Calculated properties

Task: estimate the r2SCAN+rVV10 with HSE06 band edges result for a P substitutional on Al (PAl) in AlSb (best-case growth conditions for incorporation, μ_P = -0.98 eV and μ_Al = -0.48 eV with the elemental standard states as zero) (remark: not checked against measurements).
Answer: formation energy for EF in the middle of the band gap 2.72 eV